First-principles data

CaCrO$_5$Si (space group C2/c, monoclinic) by r2SCAN+U shifted to the HSE06 gap => n(0) 2.95, electronic contribution to the dielectric constant 8.73, birefringence in the long-wavelength limit 2.429, Δn at 589 nm 10.349, energy at which direct absorption first reaches 1 per micrometre 1.99 eV, calculated onset–gap separation (E$_{onset}$ − E$_{gap}$) 0.44 eV